First-principles data

At the HSE06 level, a Hf vacancy (V(Hf)) in ferroelectric orthorhombic HfO2 (total magnetic moment 1 μB for q = -3 and 0 μB for q = -4, metastable configuration at q = -4) (remark: one charge is never the lowest (negative U); such values missed their lab check) shows a relaxation energy in charge state -3, from the equilibrium geometry of charge state -4 of 1.37 eV, a Huang-Rhys parameter for charge state -3, from the relaxed geometry of charge state -4 of 42, a 1D effective phonon energy ħΩ, charge -3, -3/-4 CCD of 28 meV, a relaxation energy in charge state -4, from the equilibrium geometry of charge state -3 of 1.70 eV, a Huang-Rhys parameter for charge state -4, from the relaxed geometry of charge state -3 of 51 and a 1D effective phonon energy ħΩ, charge -4, -3/-4 CCD of 30 meV. At the HISS level, Se on N's site in beta-Si3N4 (P63/m) (on the N site with 3 Si neighbours at a mean 1.73 Å, net spin 1 μB at charge +2 and 0 μB at charge +1, in a metastable form at charge +1) (remark: such values missed their lab check) shows a relaxation energy in charge state +2, from the equilibrium geometry of charge state +1 of 0.79 eV, a Huang-Rhys parameter for charge state +2, from the relaxed geometry of charge state +1 of 12, a 1D effective phonon energy ħΩ, charge +2, +2/+1 CCD of 57 meV, a relaxation energy in charge state +1, from the equilibrium geometry of charge state +2 of 0.90 eV, a Huang-Rhys parameter for charge state +1, from the relaxed geometry of charge state +2 of 13 and a 1D effective phonon energy ħΩ, charge +1, +2/+1 CCD of 62 meV.